Simulation summary

scalar-relativistic LDA predicts that the isolated neutral Ar–Cs diatomic system (lowest electronic state found, relative to the separate atoms) (remark: not checked against measurements) has an interaction energy at a separation of 0.25 Å of 10119.4 eV, an interaction energy at a separation of 0.3 Å of 6633.5 eV, an interaction energy at a separation of 0.35 Å of 4471.6 eV, an interaction energy at a separation of 0.4 Å of 3141.5 eV, an interaction energy at a separation of 0.45 Å of 2289.6 eV and an interaction energy at a separation of 0.5 Å of 1718.8 eV.

HISS + transition-state theory with r²SCAN prefactors gives an O vacancy holding two H in amorphous Ga-Zn oxide (Ga:Zn = 1:5) (mean over sites) (remark: a learned potential made the glass; not checked against measurements) a log10 of the lowest-barrier hop rate per second, two H on metals → H₂, charge 0, 100 °C of -14.4, a log10 of the lowest-barrier hop rate per second, two H on metals → H₂, charge 0, 250 °C of -6.4 and a log10 of the lowest-barrier hop rate per second, two H on metals → H₂, charge 0, 400 °C of -1.9.

CCSD(T)//ωB97X-D3(BJ) gives the gas-phase dissociative electron attachment e⁻ + TaBr2 → TaBr + Br⁻ (remark: not checked against measurements; includes a large, rough spin-orbit shift; a ground state's spin is unsure) a thermochemical threshold Eth(0 K) of 1.11 eV.

r2SCAN predicts that an O atom (bonded to 1 In, 1 Ga and 1 Zn at 1.84 to 2.18 Å) in low-density amorphous structure of InGaZnO₄ at 5.24 grams per cubic centimetre (defect-free, quenched sample 2) (remark: such values missed their lab check; a learned potential made the glass) has a C_Q(¹⁷O) of -4.36 MHz and an EFG tensor asymmetry of 0.67.

ωB97M-V/C-PCM//B3LYP-D4 predicts that the aqueous reaction HF + Hf(NH2)3(NHHf(NH2)3) → HfF(NH2)3 + Hf(NH2)4 (undissociated molecules at 1 mol/L in pure water, no explicit solvent) (remark: checked against only a few measurements) has a change in Gibbs energy on reaction at 25 °C of -110.5 kJ mol⁻¹.

r²SCAN+rVV10 predicts that the etch step (*Si)SiF3 + HF(g) → *SiH + SiF4(g) (HF breaking the last Si-Si back bond; once the site has reacted with 2 HF) on (100)-(2×1) Si₀.₅Ge₀.₅ with one H on each dimer atom (at a site where one Si atom starts bonded to F at 1.58, F at 1.59, F at 1.59, Si at 2.33 Å, 1.22 nm² cell) (remark: this method missed its lab check on barriers; one random arrangement of the alloy) has an energy barrier from the adsorbed state of 1.49 eV, an energy of the TS referenced to the separated reactants of 1.18 eV and an energy barrier of the back reaction from the adsorbed products of 2.99 eV.

r2SCAN gives an O atom (bonded to 1 Ga and 2 Zn; to 1 Ga and 3 Zn without the defect; 3.26 Å from the defect) at an O vacancy (charge +2; the missing O was bonded to 1 In, 1 Ga and 2 Zn; nearest metals Zn at 2.3 Å, Zn at 2.3 Å, Ga at 2.9 Å, Ga at 3.2 Å and In at 3.7 Å) in amorphous phase of In-Ga-Zn-O with 4:2:3 cation stoichiometry (remark: not checked against measurements; a learned potential made the glass; includes a lasting rearrangement of the glass; without the cell's charged background, about 0.2 eV higher per unit of positive charge; with the core hole its sign may differ) an initial-state O 1s core-level shift (CLS) from the mean O binding energy in the defect-free film of 0.29 eV and an O 1s binding energy shift without final-state effects, relative to the same atom in the absence of the defect of -0.18 eV.

PBEsol gives Si-doped anatase TiO₂ (1 Si replacing Ti per 16 f.u.) (stress-free, space group P-4m2, the ideal anatase cell's axes a ≤ b) (remark: the same calculation in r2SCAN+rVV10 missed its lab check) a soft-mode frequency (E ∥ a) of 240 cm⁻¹, a soft-mode frequency along the b axis of 240 cm⁻¹, a c-axis soft-mode frequency of 313 cm⁻¹, a soft-mode fraction of the ionic dielectric constant along a of 0.33, a fractional soft-mode contribution to ε_ion along b of 0.33 and a soft-mode fraction of the ionic dielectric constant along c of 0.23.

harmonic transition-state theory on rev-vdW-DF2 predicts that the surface reaction TiF₃* → TiF₂* + F* on the Al-terminated γ-TiAl(110) surface (remark: this method missed its lab check on barriers) has a log10 kf(200 °C) in s⁻¹ of 5.5, a log10 kf(300 °C) in s⁻¹ of 6.9, a log10 kf(400 °C) in s⁻¹ of 7.8 and a common logarithm of the rate constant of the back reaction in s⁻¹ per site, at 300 °C and unit coverages of 10.6.

PBE0-D3(BJ)//ωB97X-D3(BJ) predicts that the gas-phase dissociative electron attachment e⁻ + BMe2Br → BMe2⁻ + Br (remark: not checked against measurements) has a thermochemical threshold Eth(0 K) of 4.62 eV.

rev-vdW-DF2//r²SCAN+rVV10 gives the reaction Ga* + 3 F* + Htfac(g) → Ga vacancy + GaF2(tfac)(g) + HF(g) (tfac = trifluoroacetylacetonate) at a top Ga atom (originally bonded to 3 F and 2 O) on fluorinated β-Ga2O3(010), with 11.6 F per nm² (1.37 nm² cell) (remark: r2SCAN+rVV10 missed its lab check on which materials etch; the surface is metastable, as it has a lower form) an overall ΔE per removed atom of 3.23 eV.

HSE06 predicts that Os in an interstitial position in Si (charge +1, spin 1/2, about D2d symmetry, nucleus: Si with 4 Si at 2.36 to 2.40 Å and 1 Os at 2.71 Å, 2.71 Å from the atom with the most spin, mean of 4 alike) (remark: sensitive to the k-mesh; the isotropic part lacks core polarization) has a weakest principal silicon-29 hyperfine coupling of 3.38 MHz, a median-magnitude eigenvalue of A(²⁹Si) of 4.13 MHz and a ²⁹Si A-tensor eigenvalue of greatest magnitude of 4.94 MHz.

PBEsol predicts that the band of the symmetric Si-Cl stretch of Cl bonded to Si (mixed with the skeletal bend at Si bonded to C, two Cl and N; one mode per cell) at the reacting site after the step N-H* + Si(nPr)Cl3 → N-Si(nPr)Cl2* + HCl on β-Si₃N₄(0001) covered with NH₂ (6.0 nm⁻²) and NH (6.0 nm⁻²) (1.5 nm² cell) (remark: not checked against measurements; the product may have lower forms; less sure, as it couples to atoms that were held) has an infrared intensity I⊥ (per cell, field perpendicular to the surface plane) of 15 km/mol.

r²SCAN+rVV10 gives the reaction HCl(g) → HCl(surface, split or whole) on HCl-covered rutile TiO₂(110) (0.9 HCl/nm², initially bare) (1.15 nm² cell) (remark: not checked against measurements; sensitive to the slab's thickness) an average ΔE of reaction over the coverage range from zero to the present coverage of -1.54 eV.

scalar-relativistic MP2 predicts that an isolated pair of neutral Sr and Sn atoms (lowest electronic state found, relative to the separate atoms) (remark: not checked against measurements) has an interaction energy at a separation of 0.4 Å of 5331.1 eV, an interaction energy at a separation of 0.45 Å of 3775.3 eV, an interaction energy at a separation of 0.5 Å of 2766.9 eV, an interaction energy at a separation of 0.6 Å of 1598.6 eV, an interaction energy at a separation of 0.7 Å of 964.7 eV and an interaction energy at a separation of 0.8 Å of 582.0 eV.

r²SCAN + defect scattering theory predicts that B in an interstitial position in NiSi₂ (Fm3̄m, no. 225) (remark: not checked against measurements; the real crystal may never be dilute in its defects) has a Δρ0/c in the dilute limit of 9.43 μΩ cm per at.%.

r²SCAN-D4//ωB97X-D3(BJ) gives the gas-phase ion-pair formation e⁻ + CF3CHFCHF2 → CHF2CHF⁻ (as loosely held pieces) + CF3⁺ + e⁻ (parent molecule: 1,1,1,2,3,3-hexafluoropropane) (remark: not checked against measurements) a thermochemical threshold Eth(0 K) of 11.13 eV.

HSE06 predicts that Mo in an interstitial position in 4H-SiC (net spin 3 μB at charge +3 and 2 μB at charge +2) (remark: the spin is unsure; such barriers missed their lab check, and real ones can be far lower) has an Eb,p (classical, CC diagram, q = +2 before capture) of 0.00 eV and an Eb (Marcus), hole capture, q = +2 of 0.00 eV.

r²SCAN-D4//ωB97X-D3(BJ) predicts that the gas-phase dissociative ionization e⁻ + FeCp(NH2) → Fe(NH2) + Cp⁺ + 2 e⁻ (remark: not checked against measurements; a ground state's spin is unsure) has a thermochemical threshold Eth(0 K) of 11.85 eV.

r²SCAN-D4//PBE0-D3(BJ) gives the gas-phase reaction Hf(NMe2)4 → HfH(NMe2)3 + MeN=CH2 (remark: not checked against measurements; the saddle lies below the separated products) a HTS − H_reactants at 298 K, single step of 170.4 kJ mol⁻¹.

r2SCAN predicts that GaN (P63mc) with Mg on 6.25% of the Ga sites (2.7×10²¹ cm⁻³) (periodic array of neutral dopants, at the undoped r2SCAN lattice, no spin-orbit coupling) (remark: the same calculation in HSE06 missed its lab check; the mass is rough, as the band is strongly mixed) has a hole Drude effective mass of 1.87 mₑ and a bare plasma frequency ωp of 1.42 eV.

scalar-relativistic r²SCAN gives the isolated neutral Na–Si diatomic system (lowest electronic state found, spin-unrestricted) a ⟨S**2⟩ at r = 0.1 Å of 0.75, a ⟨S**2⟩ at r = 0.125 Å of 0.75, a ⟨S**2⟩ at r = 0.15 Å of 0.75, a ⟨S**2⟩ at r = 0.2 Å of 0.75, a ⟨S**2⟩ at r = 0.25 Å of 0.75 and a ⟨S**2⟩ at r = 0.3 Å of 0.75.

r²SCAN+rVV10 with HSE06 band edges gives Ru in an interstitial position in h-BN (P6₃/mmc, no. 194) (remark: a lower state may be missing; less sure for a partly filled d or f shell; an unsure finite-size correction; the host's gap may be too narrow) a (1+/2+) CTL above the VBM of 1.60 eV and a (1+/2+) CTL below the CBM of 3.92 eV.

r²SCAN+rVV10//rev-vdW-DF2 predicts that CH₃ adsorbed on Al-terminated θ-CuAl₂(001) (1.46 nm² cell) (remark: not checked against measurements) has a mean adsorption energy per adsorbate at 0.7 per nm² (negative values mean binding) of -2.11 eV, a mean adsorption energy per adsorbate at 2.7 per nm² (negative values mean binding) of -2.12 eV, a mean adsorption energy per adsorbate at 5.5 per nm² (negative values mean binding) of -2.16 eV, a mean adsorption energy per adsorbate at 8.2 per nm² (negative values mean binding) of -2.06 eV and a mean adsorption energy per adsorbate at 9.6 per nm² (negative values mean binding) of -1.92 eV.